## Al2NP in Amm2
r2SCAN+D3(BJ) results
electronic DOS in a window of about ±0.4 eV centered on the Fermi energy: 0.025 states/eV per atom